Simulation summary

Task: estimate the DFT-r2SCAN result for W (space group Im-3m) (in tension along [110], other stresses relaxed).
Answer: true tensile stress at 15% strain 42.9 GPa, true tensile stress at 17.5% strain 47.0 GPa and true tensile stress at 20% strain 50.3 GPa

Task: estimate the HSE06 on r2SCAN geometries result for an O atom (bonded to 3 Ga and 1 Zn at 1.86 to 2.31 Å) in amorphous oxide with a metal composition of In:Ga:Zn = 4:2:3 (defect-free, quenched sample 6) (remark: such values missed their lab check; a learned potential made the glass).
Answer: ¹⁷O NMR quadrupolar coupling parameter C_Q 2.80 MHz

Q: What does scalar-relativistic MP2 give for a two-atom system of uncharged V and Co in free space (lowest electronic state found, relative to the separate atoms) (remark: not checked against measurements; far from CCSD(T), as second order isn't enough)?
A: The interaction energy ΔE_int at 1.1 Å is 24.50 eV, the interaction energy ΔE_int at 1.5 Å is -5.819 eV and the interaction energy ΔE_int at 1.8 Å is -5.382 eV.

Q: What does HSE06 + Boltzmann transport with a constant mean free path give for B2C2Y (space group P4/mbm) (r2SCAN structure) (remark: the same calculation in r2SCAN missed its lab check)?
A: The ordinary low-field Hall coefficient RH for B ∥ a at 295 K (negative for electrons) is -3.19 ×10⁻¹⁰ m³/C, the 295 K low-field ordinary Hall coefficient (B along c, electrons negative, holes positive) is -1.73 ×10⁻¹⁰ m³/C and the orientation-averaged normal Hall coefficient at 295 K (low field, negative for n-type conduction) is -2.70 ×10⁻¹⁰ m³/C.

Q: What does binary-encounter-Bethe (BEB) theory on Hartree-Fock orbitals with an ωB97M-V threshold give for gaseous YCl3 (name: yttrium trichloride) (remark: not checked against measurements; Hartree-Fock's electronic state may differ from DFT's)?
A: The total electron-impact ionization cross section at 100 eV is 12.6 Å², the total electron-impact ionization cross section at 200 eV is 9.74 Å², the total electron-impact ionization cross section at 500 eV is 5.61 Å² and the total electron-impact ionization cross section at 1000 eV is 3.37 Å².

Task: estimate the DFT-r2SCAN result for Mo substituting for Si at the asymmetric 60° grain boundary (-9 3 4)/(-5 -1 20) in C11b MoSi2 (lowest arrangement found, 3.32 antisite atoms per nm²) (remark: not checked against measurements).
Answer: mean E_seg per antisite atom (vs. substitutional site in bulk MoSi2, negative = bound) -3.65 eV

Task: estimate the ωB97M-V/C-PCM//B3LYP-D4 result for the aqueous cleavage of the Si-Si bond of SiH(OSiH3)2-SiH3 (a cluster model of silicon's native oxide) by water (3 further explicit waters, in pure water, associative path) (remark: this method missed its lab check; in ωB97M-V/SMD it lies below a neighboring minimum, so is no barrier from that side).
Answer: TS3 Gibbs energy vs. free reactants (2 H transfers, 25 °C) 73.9 kJ mol⁻¹

Task: estimate the optB88-vdW//rev-vdW-DF2 result for the reaction 1.321 NbSi2(s) + NbBr5(g) → 0.4643 Nb5Si3(s) + 5/4 SiBr4(g) (remark: this method missed its lab check, putting depositions too far uphill).
Answer: electronic energy of reaction -0.18 eV, Gibbs reaction energy at 200 °C, all gases at 1 bar each -0.30 eV, Gibbs reaction energy at 300 °C, all gases at 1 bar each -0.32 eV and Gibbs reaction energy at 400 °C, all gases at 1 bar each -0.34 eV

Task: estimate the r2SCAN on r2SCAN+rVV10 geometries result for a surface O atom (bonded to H and Si, and to Hf of the adsorbate; donating an H bond to O; level with the adsorbate-free surface's top heavy atom; one of 3 alike) beside intact adsorbed HfBr4 on 4H-SiC(0001), with one OH on each top Si atom (coverage 1.02 per nm²) (remark: an idealized termination).
Answer: Bader charge on O in the ground state -1.47 e, QTAIM charge of O in the presence of the core hole, including the hole's charge -0.98 e and highest minus lowest initial-state O 1s core-level shift (CLS) among like atoms 0.27 eV

Task: estimate the RPBE + dilute-defect thermodynamics with r2SCAN vibrations result for a platinum vacancy in Al2Pt (space group Fm-3m) (remark: the same calculation in r2SCAN missed its lab check on diffusion in compounds).
Answer: log10 of the equilibrium defect concentration per lattice site at 400 °C in the stoichiometric crystal -12.3, log10 ceq (per lattice site) at 400 °C, Al-rich by 0.2 at.% -7.8 and log10 ceq (per lattice site) at 400 °C, Pt-rich by 0.2 at.% -15.0

Q: What does LC-ωPBE-D3(BJ)/SMD//B3LYP-D4 with no outer waters give for the aqueous conversion of [Au(C3H3O4)(OH)(H2O)2]⁺ (square planar, singlet, ligand bound by 1 carboxyl O, protonated at carboxyl O) to [Au(C3H2O4)(H2O)2]⁺ (square planar, singlet, ligand bound by 2 carboxyl O) (balanced by liquid water; ligand, in any protonation state: malonate) (remark: not checked against measurements)?
A: The standard Gibbs energy difference (products − reactants) at 25 °C is -3.1 kJ mol⁻¹.

Q: What does DFT-r2SCAN give for an O atom (bonded to 4 In; 2.62 Å from the defect) at an O vacancy holding two H (charge 0; as two H on metals; the missing O was bonded to 3 In; nearest metals In at 1.9 Å, In at 2.1 Å, In at 2.1 Å, In at 3.7 Å and In at 3.7 Å) in amorphous In-Ga oxide (In:Ga = 3:1) (remark: such values missed their lab check; a learned potential made the glass)?
A: The ¹⁷O NMR quadrupolar coupling parameter C_Q is -2.65 MHz and the asymmetry parameter of the nuclear quadrupole interaction is 0.65.